Formula; Symmetry; System; experimental value; Functional; Bulk modulus K [GPa]
AlIn2Sb3; Cmc21, #36; -; -; r2SCAN+rVV10; 50
pyrite FeS2; -; -; bulk modulus = 143.7 GPa (pyrite, single crystal, 298 K, derived from single-crystal elastic constants); r2SCAN; 155
Sn2Hf2Sr6Ba2O14SeS; C2, #5; -; -; r2SCAN; 106
Th2GeTe; R-3m, #166; -; -; r2SCAN; 81
Sn7Co3Fe6Ge2; P6/mmm, #191; -; -; PBEsol; 136
Co3Fe2Si; P-3m1, #164; -; -; r2SCAN; 213
Zr2PS2; R-3m; -; -; r2SCAN+rVV10; 52
Mo3CuTe4; P-1, #2; -; -; r2SCAN+rVV10; 69
ZnCuNi6N2; Pm-3m, #221; -; -; r2SCAN; 220
Ti5Cu2O11; P-1, #2; -; -; r2SCAN; 53
In3AuO6; P-1, #2; -; -; r2SCAN; 171
CsSc3S5; C2/m; -; -; r2SCAN+rVV10; 46
Ti4Sc3Mn5O16; P2, #3; -; -; r2SCAN; 162
Ta2Cu4La2Ba4O17; P4/mmm, #123; -; -; r2SCAN; 150
Ba2AgP; Fm-3m; -; -; r2SCAN+rVV10; 39
Dy2CrO6; C2/c; -; -; r2SCAN; 132
Cu3Li; P63/mmc, #194; -; -; PBEsol; 111
V3Se3I; P3m1, #156; -; -; r2SCAN+D4; 38
ZrSc4N4; R-3m, #166; -; -; r2SCAN; 162
AuZr2N; P63/mmc, #194; -; -; r2SCAN; 171
FeLi2O2; Immm, #71; -; -; r2SCAN+U; 95
WNb15C16; Im-3m, #229; -; -; r2SCAN; 317
Zn2AuCu3; C2/m, #12; -; -; r2SCAN; 141
AuPdNb6; Pm-3, #200; -; -; r2SCAN; 194
Mg6MnVO8; Fm-3m; -; -; r2SCAN+U; 168
PdNi2Ti; P4/mmm, #123; -; -; r2SCAN; 207
FeNi4Cd; F-43m; -; -; r2SCAN; 170
K2SiAs2; Ibam; -; -; r2SCAN+rVV10; 26
Ta6B4C5; C2/m, #12; ISPIN = 1; -; r2SCAN; 320
GeS; R-3m; -; GeS (alpha-SnS type, Pnma): bulk modulus = 40.7 GPa; r2SCAN+D4; 33
Pd3Ta2Te5; Pnma, #62; -; -; r2SCAN+rVV10; 39
CdAlSbTe; Pmn21; -; -; r2SCAN+rVV10; 48